Computed values

hybrid DFT (HSE06) predicts that Sc2CuAgSn2S6 (Cm) (remark: doubtful: the cell and its end members may not have kept one structure) has an energy relative to the composition-weighted average of ScCuSnS3 and ScAgSnS3 in their Cmc21 forms of 16.79 meV/atom.